TaTi$_{3}$Si$_{3}$Ge in Pmm2, neutral Ta on the Ge site, relative to the pure elements, supercell of 32 atoms / DFT (r2SCAN) / E$_{form}$: 0.73 eV
HfTa$_{2}$NbC$_{4}$ in C2/m, neutral Ta-site vacancy, relative to the pure elements, supercell of 32 atoms / PET-OMat-S (machine-learned potential) / E$_{form}$: 4.75 eV
Mg$_{2}$GeSiO$_{6}$ in R3, neutral Mg on the Ge site, relative to the pure elements, supercell of 40 atoms / DFT (PBE) (remark: doubtful: it includes the strain energy of another functional's geometry) / E$_{form}$: 2.47 eV
SnGe5Se6 in Pm, neutral Se interstitial, 24-atom cell, from the pure elements / DFT-LDA (remark: doubtful: it includes the strain energy of another functional's geometry) / E$_{form}$: 2.13 eV
delta-TiN, neutral Ti-site vacancy, in the nitrogen-rich limit, using a cell of 32 atoms / DFT (r2SCAN) / E$_{form}$: -0.59 eV
Se in P3$_{1}$21, neutral interstitial H atom, relative to the pure elements, supercell of 27 atoms / DFT (PBEsol) / E$_{form}$: 0.98 eV
CaZnF4 in I41/a, neutral Ca vacancy, 24-atom cell, from the pure elements / DFT (PBEsol) (remark: doubtful: it includes the strain energy of another functional's geometry) / E$_{form}$: 13.32 eV
GeSb$_{2}$Se$_{4}$ in R3m, neutral Se-site vacancy (site 1 of 4), relative to the pure elements, supercell of 28 atoms / DFT (PBEsol) (remark: doubtful: it includes the strain energy of another functional's geometry) / E$_{form}$: 1.76 eV